Crystal & Symmetry & Case & Theory & Wire-grid PER at 248 nm [dB] & Transmission of the wire grid at 248 nm [%] \\
\hline
AuTaHf & P4/nmm, no. 129 & - & Meep, on r2SCAN & 34.7 & 45 \\
rhodium vanadate & P4$_{3}$, no. 78 & - & Meep, on r2SCAN with the gap of HSE06 & 43.4 & 43 \\
zinc indium selenide & I-4, no. 82 & - & Meep, on r2SCAN+rVV10 with the gap of HSE06 & 34.8 & 40 \\
KTaN2 & I-42d & gap: G0W0, wavelength: 248, period: 100, width: 30, height: 150 & Meep, on r2SCAN with the gap of G0W0@r2SCAN & 50.9 & 42 \\